Simulation summary

| Compound | Space group | Functional | Lowest zone-centre optic mode frequency (negative when imaginary) [cm-1] |
|---|---|---|---|
| BaNi2Cd | R-3m | PET-OMat-S (machine-learned potential) | 49.21 |